Computed values

Crystal	System	Method	Remark	Result
surface reaction HF(a) → F(a) + H(a) on Si-terminated HfSi(210), indexed with b < c < a	-	RPBE//rev-vdW-DF2	-	energy barrier for the surface reaction from the adsorbed initial state 0.06 eV; apparent activation energy relative to the gas-phase reactant -0.30 eV
In-Ga-O in the amorphous phase (In:Ga at. ratio 1:2)	O atom (bonded to 2 In and 2 Ga; 3.74 Å from the defect) at an O vacancy (charge +2; the missing O was bonded to 3 In and 1 Ga; nearest metals In at 2.3 Å, In at 2.3 Å, Ga at 2.5 Å, In at 2.9 Å and Ga at 3.6 Å)	HSE06 on r2SCAN geometries	such values missed their lab check; a learned potential made the glass; includes a lasting rearrangement of the glass	¹⁷O QCC (C_Q) 3.54 MHz
a-InGaZnO (In:Ga:Zn = 5:1:3)	Zn atom (neighbours O at 1.88, 1.89 and 2.02 Å; nearest metal Zn at 2.97 Å; 2.39 Å from the defect) at an O vacancy (charge +2; the missing O was bonded to 2 In and 2 Zn; nearest metals Zn at 2.4 Å, In at 2.6 Å, Zn at 2.6 Å, In at 2.7 Å and In at 3.3 Å)	LAK on r2SCAN geometries	such values missed their lab check; a learned potential made the glass; includes a lasting rearrangement of the glass	⁶⁷Zn C_Q 50.0 MHz; EFG tensor asymmetry 0.66
substitutional fluorine impurity (F_O) in amorphous In-Ga-Zn-O of composition In:Ga:Zn = 3:1:1	at an O site originally bonded to Ga at 1.87 Å, In at 2.18 Å, In at 2.25 Å, In at 2.30 Å, Fermi level at the conduction band minimum, against ½F2 and ½O2	HSE06 hybrid DFT	a learned potential made the glass; not checked against measurements; one site in one model	E_f (q = +1) -0.80 eV